{"formula": "HfMnGaC", "sg": "P-6m2", "case": "spins ferromagnetic", "xc": "DFT-r2SCAN", "remark": "doubtful", "atomic volume [Å³ per atom]": 13.8}
{"formula": "C₂₈H₁₈P₆", "sg": "P-1", "xc": "HSE06+D3", "atomic volume [Å³ per atom]": 12.5}
{"formula": "HgGaSbSe", "sg": "R3m", "xc": "DFT-PBEsol", "atomic volume [Å³ per atom]": 28.7}
{"formula": "Pd₅Ba", "sg": "F-43m", "xc": "DFT-PBEsol", "atomic volume [Å³ per atom]": 18.1}
{"formula": "MgVI4", "sg": "C2/m", "case": "spins parallel", "xc": "rev-vdW-DF2", "atomic volume [Å³ per atom]": 32.9}
{"formula": "Sn₃GeSi₁₀", "sg": "R3m", "xc": "DFT-r2SCAN", "atomic volume [Å³ per atom]": 23.2}
{"formula": "Pt₇W", "sg": "Fm-3m", "xc": "OFR2", "atomic volume [Å³ per atom]": 15.1}
{"formula": "PtZn₂O₄", "sg": "Imma", "case": "46% unlike-species pairs, Imma ordering", "xc": "DFT-PBEsol", "atomic volume [Å³ per atom]": 11.4}
{"formula": "PdSrSb", "sg": "P6₃/mmc", "xc": "DFT-r2SCAN", "atomic volume [Å³ per atom]": 27.4}
{"formula": "SnBa₂Te₃", "sg": "C2/c", "case": "under an applied pressure of 4.5 GPa", "xc": "PET-MAD-S 1.6 (machine-learned potential)", "atomic volume [Å³ per atom]": 36.0}
{"formula": "ZnGeO3", "sg": "R-3", "xc": "DFT-r2SCAN", "atomic volume [Å³ per atom]": 10.1}
{"formula": "Ni3InSnS2", "sg": "R-3m", "case": "-1.5% biaxial strain in the (0001) plane", "xc": "DFT-r2SCAN", "atomic volume [Å³ per atom]": 15.7}